Calculated properties

crystal, symmetry, case, theory, remark, result, experimental value
beta-vanadium pentoxide, -, -, r2SCAN+U+rVV10, -, density 3.87 g/cm³; energy above competing phases 16 meV/atom, V2O5 (Pmmn): density = 3.36 g/cm³ (293 K)
(221)-oriented Heusler LiPd2Ga surface, -, -, DFT-r2SCAN, -, surface energy 1.2 J/m2, -
KHf4N5, R-3m, -, DFT-r2SCAN, -, energy of formation -1.7 eV/atom, -
lead fluorosilicate, "P2/c, no. 13", -, r2SCAN+rVV10, -, volume 12 Å³/atom, -
barium digermanate, "Pbam, no. 55", -, DFT-HSE06, -, theoretical band gap 3.0 eV, -
LiInSi, F-43m, -, DFT-HSE06, -, theoretical least direct gap 1.26 eV, -
Ca2Lu3Zn2N5, "I4/mmm, no. 139", -, DFT-r2SCAN, -, "resistivity times mean free path 24.6 10⁻¹⁶ Ω m²; resistivity times mean free path, along the best axis 18.0 10⁻¹⁶ Ω m²; resistivity times mean free path, along the worst axis 95.1 10⁻¹⁶ Ω m²; spin polarisation of the current, negative for the minority spin 0.00 %", -
ZnGa2GeP4, I-42m, -, r2SCAN+rVV10, -, shear modulus 57 GPa; Young's modulus 140 GPa, -
Rb4KTlCd2Ga2Se8, "Pc, no. 7", -, DFT-HSE06, -, theoretical least direct gap 2.64 eV; density 4.42 g/cm³; energy above competing phases 1 meV/atom, -
ZnGaSbTe, "R3m, no. 160", temperature: 300, "Boltzmann equation in PET-MAD, on a structure that the potential relaxed and DFT didn't", -, "mean lattice thermal conductivity at 300 K by the Boltzmann equation in a learned potential 18.33 W/(m K); lattice thermal conductivity in its best direction at 300 K by the Boltzmann equation in a learned potential 18.42 W/(m K); lattice thermal conductivity in its worst direction at 300 K by the Boltzmann equation in a learned potential 18.15 W/(m K); ratio of the best direction's lattice thermal conductivity to the worst's at 300 K by the Boltzmann equation in a learned potential 1.01; mean lattice thermal conductivity with one isotope of each element at 300 K by the Boltzmann equation in a learned potential 18.87 W/(m K); mean width of the phonons, as a share of their frequency, at 300 K by the Boltzmann equation in a learned potential 0.70 %", -
lanthanum tritelluride, "Cmcm, no. 63", -, r2SCAN+rVV10, -, energy of formation -1.3 eV/atom, -
(20-21)-oriented PtGa surface, "P6/mmm, no. 191", -, DFT-r2SCAN, -, work function 4.7 eV, -
Ba4Mn2O7, Cmce, -, DFT-r2SCAN, -, net moment 0.0 μB/atom, -
BaZrTe3, "P63/mmc, no. 194", -, r2SCAN+rVV10, -, volume 34 Å³/atom, -
CuSi2BAs4, "I-4, no. 82", -, DFT-r2SCAN, -, density 4.79 g/cm³; energy above competing phases 83 meV/atom; cohesive energy 3.90 eV/atom, -
(10-10)-oriented Hg3UO6 surface, "R-3, no. 148", -, DFT-r2SCAN, -, surface energy 0.4 J/m2, -
CaLaAg2O4, P4/mmm, -, DFT-r2SCAN, -, density 6.61 g/cm³; energy above competing phases 206 meV/atom; cohesive energy 4.75 eV/atom; states at Fermi level 0.11 per eV per atom, -
Sr2La3B24H4, "I4/mmm, no. 139", -, DFT-r2SCAN, -, least plasma energy over polarisations 0.40 eV; ratio of the second-greatest to the greatest of the three principal plasma energies 1; share of sunlight that a flat surface absorbs 54 %; transmittance of daylight through a film 10 nm thick 75 %; plasmonic quality −ε1/ε2 at 633 nm 0.00; reflectance at 633 nm 12 %, -
YSiBrF4, "P21/m, no. 11", -, DFT-r2SCAN, -, density 3.09 g/cm³; energy above competing phases 135 meV/atom; cohesive energy 5.16 eV/atom, -
YNb3O6, "P6322, no. 182", -, "r2SCAN, of the electrons alone, at long wavelengths", -, birefringence 1.060; refractive index 2.848, -
Hf2CN, "P4/mmm, no. 123", -, DFT-r2SCAN, -, root-mean-square Fermi velocity 9.75 10⁵ m/s; plasma frequency along a 6.41 eV; plasma frequency along b 6.41 eV; plasma frequency along c 6.85 eV, -
chalcopyrite ZnGeP2, I-42d, (110) surface, DFT-r2SCAN, -, ionization energy 5.5 eV, -
GdCuO2, "I41/amd, no. 141", -, DFT-r2SCAN, -, largest atomic moment 6.85 μB; magnetisation 0.00 T; lead of parallel spins over the best other order -5 meV per magnetic atom, -
SrOs2B2, Fddd, -, DFT-r2SCAN, -, volume 15 Å³/atom, -
CsFe4Te4, "Cmmm, no. 65", -, "r2SCAN, harmonic", -, "lowest optical phonon at Γ (negative if imaginary) by r2SCAN -75 cm⁻¹; highest phonon at Γ without the LO shift by r2SCAN 251 cm⁻¹; lowest phonon among the waves that double the cell (negative if imaginary) by r2SCAN -80 cm⁻¹; most imaginary phonon (negative, or 0 if there is none) by r2SCAN -80 cm⁻¹; top of the phonon spectrum by r2SCAN 251 cm⁻¹", -
Rb2Ni2Cr3O12, P213, -, r2SCAN+U, the magnetic order is undecided, largest atomic moment 1.69 μB; magnetisation 0.00 T; lead of parallel spins over the best other order -1 meV per magnetic atom, -
Cs2NaAs3O9, "R3, no. 146", -, DFT-r2SCAN, -, electronic permittivity by r2SCAN 2.54, -
ScMoN2, "P63/mmc, no. 194", -, DFT-r2SCAN, -, theoretical band gap 0.0 eV, -
In4Sn, "R-3m, no. 166", -, r2SCAN+rVV10, -, plasma frequency along a 9.67 eV; plasma frequency along b 9.67 eV; plasma frequency along c 9.34 eV; highest plasma frequency of any direction 9.67 eV, -
HgBe3I4Br4, "Cc, no. 9", -, DFT-r2SCAN, -, net moment 0.0 μB/atom, -
Al2O3, C2/m, -, "a learned potential, quasi-harmonic to first order, on a structure that the potential relaxed and DFT didn't", -, mean linear thermal expansion at 300 K by a learned potential 4.1 10⁻⁶/K; mean linear thermal expansion from 300 to 1000 K by a learned potential 6.0 10⁻⁶/K; mean Grüneisen parameter at 300 K by a learned potential 0.90; thermal pressure coefficient at 300 K by a learned potential 2.52 MPa/K, "Al2O3 (phase not stated): linear thermal expansion coefficient = 7.5 10⁻⁶/K (ceramic, 298 to 773 K, 99.5% Al2O3), Grüneisen parameter = 1.34 (polycrystal)"
AlCrMoO6, "P42nm, no. 102", -, r2SCAN+U, -, density 5.02 g/cm³; energy above competing phases 33 meV/atom, -